Calculated properties

1. Na2MnGeO4 [Pc, monoclinic], copper-on-manganese substitution (CuMn), 1 in 4: DFT (PBEsol) calculated largest spacing between adjacent energy levels near the Fermi level 0.651 eV, calculated energy separation between the highest filled and lowest empty states 0.000 eV